Simulation summary

compound; space group; system; method; remark; log10 of the vacancies per host atom needed to trap half of the He (100 °C); log10 of the vacancies per host atom needed to trap half of the He (400 °C); log10 of the vacancies per host atom needed to trap half of the He (800 °C)
orthorhombic Ni2Si; Pnma; one He atom captured by the Si monovacancy; PBEsol on rescaled r2SCAN geometries; not checked against measurements; -37.2; -21.0; -13.5
tetragonal Ta; P42/mnm; one helium atom captured by a single vacancy, the lowest of the inequivalent Ta sites; r²SCAN; not checked against measurements; -20.5; -11.5; -7.3
tetragonal IrO2; P42/mnm; one He atom captured by the O monovacancy; RPBE on rescaled r2SCAN geometries; not checked against measurements; -3.8; -2.3; -1.6